Computed values

Compound  Space group  Functional  Calculated smallest valence-to-conduction band gap at the same k-point [eV]
Ca3VN3  Cmcm  r2SCAN  1.260